Zn₃Mg₂Se₅ (space group I4̄m2) by HSE06 → volume 24 Å³ per atom
AuPd₂Mn (space group P4/mmm) by PBEsol+DMFT → largest lasting moment of a d shell in the paramagnet 4.130 μB, largest instantaneous moment of a d shell 4.205 μB
AuCo₂S₄ (space group I4₁/amd), V_Au⁰, vs. pure elements, 28 atoms/cell by SevenNet-l3i5 (machine-learned potential) → formation energy 1.1 eV
MnBiAsO5 (space group P-1), Al substituting for Mn, 1 in 4 by PBEsol (remark: doubtful: it includes the strain energy of another functional's geometry) → substitution energy -1.9 eV
Ag2MnSnS4 (space group I-42m), Pb substituting for Sn, 1 in 4 by r²SCAN → density of states within about 0.4 eV of the Fermi level 0.144 states/eV per atom, spin polarisation near the Fermi level 54.27 %, net spin moment of the cell 19.84 μB, largest spin moment on one atom 4.344 μB
Cs3BAs2 (space group C2/c), (110) surface, 20.2 Å film by r²SCAN+SOC (remark: doubtful: it includes the strain energy of another functional's geometry) → surface energy 0.2 J/m²
Rh₃CoNb₄ (space group Fmm2) by HSE12s+SOC (remark: doubtful: the cells may be in different spin or electronic states, so their differences needn't come from the stated change) → density of states within about 0.4 eV of the Fermi level 0.761 states/eV per atom
CoTiSr₂Ba₂O₈ (space group Amm2) by PBEsol → volume 14 Å³ per atom
NaBeSb (space group P63/mmc), (11-20) surface, 4.1 Å film by r²SCAN → ionization potential 4.5 eV
BaAg2GeS4 (space group I222), (010) surface, 10.3 Å film by rSCAN → ionization potential 5.5 eV
PtAu3 (space group Pmm2), neutral Au vacancy (site 3 of 3), 32-atom cell, Pt-rich by r²SCAN → formation energy 0.7 eV
platinum dibismuthide (PtBi₂) (space group P3̄m1), Sb_Bi, Sb doping level: 8.33% by OFR2 → density of states within about 0.4 eV of the Fermi level 0.561 states/eV per atom